First-principles data

When a freestanding Hf0.5Zr0.5O2 membrane with (001) faces and 8 cation layers, derived from the polar oIII polymorph (Pca2_1) (polar axis along c, alternating Hf and Zr planes, 1 OH⁻ adsorbed on the positive surface and 1 H⁺ on the negative surface per 26 Å² cell) is calculated with r²SCAN+rVV10 (remark: not checked against measurements), the effective CN in cation plane 7, counted from the surface toward which the polarization points is 6.7 and the effective CN in cation plane 8, counted from the surface toward which the polarization points is 5.7.
When a freestanding ZrO2 membrane with (101) faces and 8 cation layers, derived from the polar oIII polymorph (Pca2_1) (polar c axis, 37 Å² surface cell with 2 H2O adsorbed per face and 1 H⁺ moved from the P+ face to the P− face) is calculated with r²SCAN+rVV10 (remark: not checked against measurements), the effective CN in cation plane 7, counted from the surface toward which the polarization points is 6.9 and the effective CN in cation plane 8, counted from the surface toward which the polarization points is 6.2.
We ran r²SCAN+rVV10 on a free-standing (100) film of 8 cation layers cut from tetragonal (P42/nmc) HfO2 (indexed on a 3.6 × 3.6 × 5.2 Å cell, with 3 NH3 taken up on each face per 37 Å² cell) (remark: not checked against measurements; some molecules are loosely bound and turn easily; sensitive to the arrangement of H) and found that its effective coordination number (ECoN) of cation layer 7 from the higher-vacuum-level surface is 7.1 and its effective coordination number (ECoN) of cation layer 8 from the higher-vacuum-level surface is 6.3.